Within r2SCAN, HfHg2B (P-3m1) is found to have a cell volume per atom of 17.5 Å³ per atom. Ca26BiS27 (I4/mmm) was studied in r2SCAN, where its cell volume per atom equals 23.3 Å³ per atom. Within r²SCAN+rVV10, CdSc2S4 (Fd-3m) is found to have a cell volume per atom of 22.1 Å³ per atom. ScSbO4 (I41md) was studied in r2SCAN, where its cell volume per atom equals 11.8 Å³ per atom.